Task: estimate the DFT-HSE06 result for CsHSe (P21/m).
Answer: calculated direct band gap 3.706 eV

Task: estimate the MVS result for the calcium hafnium sulfide Ca6HfS8 (Fm-3m).
Answer: hole effective mass (harmonic mean over directions) 0.694 m_e

Task: estimate the PET-OMat-S (machine-learned potential) result for WTiC2 (Amm2).
Answer: atomic volume 10.6 Å^3/atom

Q: What does DFT-HSE06 give for the lutetium nitride Lu2N (P-3m1)?
A: The density of states N(E) averaged over approximately EF ± 0.2 eV is 0.707 states/eV per atom and the mean Fermi speed is 3.289 10⁵ m/s.